Computed values

- (110) zinc-blende AlP surface (F-43m, No. 216), 9.7 Å film: PBE+D3(BJ) electron affinity 4.6 eV
- (010) Ag2O3 surface (Fdd2, No. 43), 9.6 Å film: DFT-PBEsol electron affinity 6.4 eV
- (010) Cd4SeTe3 surface (Cm, No. 8), 11.5 Å film: DFT-PBEsol electron affinity 4.2 eV
- Sb4SeTe5 (C2/m, No. 12), isolated sheet, 1 layer: DFT-r2SCAN electron affinity 4.3 eV